Crystal & System & Theory & Remark & C_Q (e²qQ/h) of ⁷¹Ga [MHz] & Asymmetry parameter of the nuclear quadrupole interaction \\
\hline
amorphous InGaZnO₄ cooled from the melt at 270 K/ps & Ga atom (neighbours O at 1.80, 1.83 and 1.90 Å; H at 1.58 Å; nearest metal In at 2.95 Å; 1.58 Å from the defect) at an O vacancy holding one H (charge +1; as H on metal; the missing O was bonded to 2 In and 1 Ga; nearest metals Ga at 1.9 Å, In at 2.1 Å, In at 2.5 Å, Ga at 3.5 Å and In at 3.5 Å) & LAK on r2SCAN geometries & such values missed their lab check; a learned potential made the glass & 25.5 & 0.39 \\